ordered In₀.₈Ga₀.₂As (100) surface (space group #44), 8.6 Å film by PBE -> mean distance to the nearest neighbour 2.588 Å, distance between the film's outermost nuclei 7.168 Å, shortest distance between two atoms 2.464 Å
Ni (space group Fm-3m), (001) surface, 3.5 Å film by PBEsol -> mean distance to the nearest neighbour 2.366 Å, distance between the film's outermost nuclei 1.612 Å, shortest distance between two atoms 2.366 Å
body-centered cubic Ta (111) surface, 4.8 Å film by PBE -> mean distance to the nearest neighbour 2.607 Å, distance between the film's outermost nuclei 3.366 Å, shortest distance between two atoms 2.548 Å
TaHfSe₄ (space group #12), two-dimensional (2D) nanosheet, 1 layer by PBE+D3(BJ) -> mean distance to the nearest neighbour 2.619 Å, height between the outermost atoms 3.275 Å, lattice constant a 3.582 Å, lattice constant b 6.223 Å
CuS₂ (100) surface (space group #58), 4.7 Å film by PBE -> mean distance to the nearest neighbour 2.130 Å, distance between the film's outermost nuclei 4.119 Å, shortest distance between two atoms 2.049 Å
MoW₂ (101̄0) surface (space group #164), 15.4 Å film by PBEsol -> mean distance to the nearest neighbour 2.637 Å, distance between the film's outermost nuclei 13.78 Å, shortest distance between two atoms 2.529 Å
ScBN₂ (001) surface (space group #12), 9.8 Å film by PBE -> mean distance to the nearest neighbour 1.659 Å, distance between the film's outermost nuclei 7.801 Å, shortest distance between two atoms 1.427 Å
Sn₂SiGeSe₆S₂, two-dimensional (2D) nanosheet by PBE -> mean distance to the nearest neighbour 2.513 Å, height between the outermost atoms 3.116 Å, lattice constant a 7.360 Å, lattice constant b 12.78 Å, mean distance from Se to its 3 nearest neighbours 2.626 Å, mean distance from S to its 3 nearest neighbours 2.550 Å